Calculated properties

IrRhCoCu (P3m1), (11-20) surface, 4.0 Å film / PBEsol / mean distance to the nearest neighbour: 2.400 Å / distance between the film's outermost nuclei: 2.462 Å / shortest distance between two atoms: 2.181 Å
HfCu4Al (F-43m), neutral Hf-on-Cu antisite, 48-atom cell / HSE06 / density of states within about 0.4 eV of the Fermi level: 0.364 states/eV per atom
CuHf6As2 (P-62m, No. 189), (10-10) facet, t_film = 6.3 Å / PET-OMat-S (machine-learned potential) / surface energy: 1.62 J/m2
PdRh8 (I4/mmm, No. 139), neutral point defect V_Rh (next to 1 Pd and 11 Rh), 27-atom simulation cell / r²SCAN+D3(BJ) / density of states within about 0.4 eV of the Fermi level: 1.400 states/eV per atom
TiNi12Sb3 (P4/mmm), Au substituting for Ni (site 2 of 5), 4.17% Au / r²SCAN+rVV10 / density of states within about 0.4 eV of the Fermi level: 0.686 states/eV per atom
AlTi4GeN2 (P-6m2, No. 187) / r²SCAN / energy of formation: -1.30 eV/atom
Ga3As2Sb (Cmc2_1, No. 36) / HISS+SOC / calculated band gap: 0.94 eV
RbKCdO2 (I4mm) / SevenNet-l3i5 (machine-learned potential) / elastic constant C44: 10.30 GPa / Poisson's ratio (Hill average): 0.279 / longitudinal speed of sound in a polycrystal: 3.316 km/s / transverse speed of sound in a polycrystal: 1.836 km/s / elastic Debye temperature: 210.0 K